Computed values

Within r²SCAN, a tetragonal NbRh(110) slab in P4/mmm, #123 (4.0 Å thick) is found to have a WF of 4.2 eV.
The (110) surface of Ti in Fm-3m (10.0 Å film) was studied in GGA-PBE, where its WF equals 3.4 eV. In the lab, Ti (P63/mmc) shows a work function of 4.33 eV (approximate).
a monoclinic CoNiAl2(001) slab in P21, #4 (9.1 Å thick) was studied in GGA-PBEsol, where its WF equals 4.5 eV.
Within GGA-PBE, a delafossite PtCoO2(11-20) slab (8.6 Å thick) is found to have a WF of 4.7 eV.
Within GGA-PBEsol, an orthorhombic La2Co3(110) slab in Cmce, #64 (4.3 Å thick) is found to have a WF of 2.3 eV.
Within GGA-PBEsol, a tetragonal LiFeP(100) slab in P4/nmm, #129 (5.5 Å thick) (remark: doubtful) is found to have a WF of 4.3 eV.
Within rev-vdW-DF2, a 2D form of trigonal TiSeTe in P3m1, #156 (number of layers: 5) (remark: doubtful) is found to have a WF of 5.0 eV.
The (100) surface plane of rammelsbergite (NiAs2) (9.3 Å thick) was studied in r²SCAN, where its WF equals 4.9 eV.